Computed values

trigonal TiSi3C4 (#156), +2.4% uniaxial strain along [0001] by PET-OMAD-S (machine-learned potential) => E_strain 7.790 meV atom⁻¹, axial stress under uniaxial loading (tensile positive) 9.070 GPa
monoclinic ordered Ba0.5Sr1.5MgSb1.5As0.5 (#8) by r²SCAN => enthalpy of formation -1.15 eV/atom
tetragonal cadmium aluminum oxide (#111), on the lattice of CdGa2O4 by HSEsol => theoretical energy gap 3.62 eV
Ba2TlTaO6 (Fm-3m), -0.8% uniaxial strain along [001] by PET-OMat-S (machine-learned potential) => mean atomic volume 15.4 A^3/atom
hexagonal Zr6PtSb2 (#189) by OFR2 => mean atomic volume 21.6 A^3/atom
trigonal KGeSb (#156) by WC => VRH shear modulus G 16.49 GPa, VRH-averaged elastic modulus E 41.52 GPa, stiffness matrix element C11 64.74 GPa, stiffness matrix element C12 17.28 GPa, stiffness matrix element C13 16.77 GPa
rhombohedral ordered Ba0.5Sr0.5SO4 (#148) by PBEsol0+SOC => wavenumber of the lowest-lying optical phonon at the Brillouin zone centre (negative if imaginary) 69.55 cm^-1
tetragonal ordered Mg0.5Hg0.5SnAs2 (#82) by PBEsol => K0 53 GPa